[r2SCAN meta-GGA] CoCuAl₅ (space group Cm, No. 8), +1.2% uniaxial deformation along [010]: N(E) within ~0.2 eV of EF = 0.327 states/eV per atom, ΔE vs. the undeformed cell = 1.368 meV per atom, uniaxial normal stress (compression negative) = 2.645 GPa
[DFT (PBE)] TiNbGe₄ (space group F222, No. 22), -3% biaxial strain parallel to (001): theoretical band-gap energy = 0.00 eV
[SevenNet-0 (machine-learned potential)] BaCaSn2O6 (space group Fm-3m): isotropic aggregate VP = 6.418 km s⁻¹, polycrystalline transverse sound velocity = 3.674 km s⁻¹, Debye temperature from elastic wave velocities = 503.1 K
[DFT-LDA] Heusler Co2MnSb (space group Fm-3m): total magnetic moment per atom = 1.36 μB/atom
[DFT (PBE)] L12 MnPt₃ (space group Pm3̄m, No. 221), at p = 3 GPa: total magnetic moment per atom = 1.07 μB/atom; vs experimental value: MnPt3 (Cu3Au type, Pm-3m) at ambient pressure: saturation moment per atom 1.01 μB (0 K, ordered state)
[DFT (PBEsol)] ZrCuGa₂ (space group P4/nmm, No. 129), with the lattice vectors of ZrCuSi₂: mean distance to the closest neighbouring atom = 2.567 angstrom, average first-shell bond length around the Ga site = 2.683 angstrom
[revTPSS] InB₃P₄ (space group P4̄3m, No. 215) (remark: doubtful): G_Hill = 72.67 GPa, polycrystalline Young's modulus (Hill) = 181.3 GPa, second-order elastic constant C11 = 203.1 GPa, second-order elastic constant C12 = 77.85 GPa, second-order elastic constant C44 = 80.26 GPa, Poisson's ratio (Voigt–Reuss–Hill average) = 0.247
[PET-OMAD-S (machine-learned potential)] ordered W₀.₆Mo₀.₄ (space group Fmmm, No. 69): mean atomic volume = 15.6 Å³/atom